formula & system & functional & remark & mean Bader charge before the modification (lifted surface Ge bonded to 1 Cl of the added atoms) [e] & mean Bader charge after the modification (lifted surface Ge bonded to 1 Cl of the added atoms) [e] & mean length of the intact back bonds to Ge before the modification (lifted surface Ge bonded to 1 Cl of the added atoms) [Å] & mean length of the intact back bonds to Ge after the modification (lifted surface Ge bonded to 1 Cl of the added atoms) [Å] \\
\hline
Cl-terminated Ge(111) (one Cl per top Ge atom) with 3.2 Cl per nm² additionally adsorbed & surface unit cell of 1.25 nm² & r2SCAN+rVV10 & a rebuilt layer, which a real surface needn't reach & -0.01 & 0.61 & 2.436 & 2.501 \\